Crystal, Case, Theory, Remark, Fluorine–aluminum bond length [Å], F–Mo bond length to the adsorbate [Å]
F-covered AlN(0001) (3 F per 4 topmost Al), "surface F atom (bonded to Al, and to Mo of the adsorbate; 0.1 Å below the adsorbate-free surface's top heavy atom) beside intact adsorbed MoO2Cl2, adsorbed at an areal density of 1.00/nm²", r2SCAN+rVV10, the slab has an unscreened polarization field; a bond of the surface opens, 1.73, 2.27